Simulation summary

[HSE06+D3] Hf3PtSe8 [P1, no. 1], -1% biaxial strain in the (001) plane: maximum first-shell bond length around selenium = 2.720 Å, (001) out-of-plane strain = 0.538 %
[HSE06] YTiZrIr2 [I-4m2, no. 119]: frequency of the lowest Γ-point optical mode (negative values denote imaginary frequencies) = 81.70 cm^-1